GGA-PBE predicts that the Ag-Cu-Sn compound AgCu2Sn (space group Ama2) has a volume per atom of 16.4 Å³/atom.
r²SCAN predicts that a (0 0 1)-oriented arsenopyrite-type RuSbTe surface (t_film = 12.1 Å) has a work function Φ of 4.78 eV.